With DFT-PBEsol, we obtain for CrMnO4 in P21/m a maximum atom-resolved spin moment of 2.796 μ_B.
Calculations on HgMnS2 in Cm (on the lattice of CdMnS2) with DFT-PBE yield a maximum atom-resolved spin moment of 3.972 μ_B.
With DFT-r2SCAN, we obtain for Cs4Rb2Fe2O5 in C2/m a maximum atom-resolved spin moment of 3.480 μ_B.
With DFT-r2SCAN, we obtain for Gd2O3 in P-4m2 a maximum atom-resolved spin moment of 6.827 μ_B.
Calculations on ordered K0.5Rb0.5MnF3 in Fm-3m (ε_biax = +2.25% in the (001) plane) with DFT-PBE yield a maximum atom-resolved spin moment of 4.412 μ_B, a strain energy of 4.696 meV per atom and a mean in-plane stress σ∥ (positive = tensile) of 2.291 GPa.
Calculations on Bi4MnFe7O18 in P1 with DFT-r2SCAN yield a maximum atom-resolved spin moment of 4.090 μ_B.
With PBE+U, we obtain for GdNiGa2Al2 in Cmcm a maximum atom-resolved spin moment of 6.920 μ_B.
With DFT-r2SCAN, we obtain for Ag2CoMn3O8 in R3m a maximum atom-resolved spin moment of 3.100 μ_B.
Calculations on NiNb2O6 in P42/mnm with DFT-PBE yield a maximum atom-resolved spin moment of 1.576 μ_B.
With PW91+U, we obtain for NiO in R-3m a maximum atom-resolved spin moment of 1.723 μ_B. Measurements on it find an ordered moment of 2 μB (rhombohedral, for Ni, neutron diffraction).
Calculations on Eu3SrF4Br4 in P4mm with PBE+U yield a maximum atom-resolved spin moment of 6.740 μ_B.
Calculations on Co2TeO6 in P4_2/mnm with DFT-r2SCAN yield a maximum atom-resolved spin moment of 2.980 μ_B.
Calculations on Cu3Cr2MnO6 in C2/m with PBE+U yield a maximum atom-resolved spin moment of 4.070 μ_B.
Calculations on Mn2NiP2O8 in P2_1/c with DFT-r2SCAN yield a maximum atom-resolved spin moment of 4.570 μ_B.
With DFT-PBE, we obtain for GdYN2 in P-6m2 (at 15 GPa) a maximum atom-resolved spin moment of 6.983 μ_B.
With PBE0, we obtain for PrOCl in P4/nmm a maximum atom-resolved spin moment of 1.900 μ_B.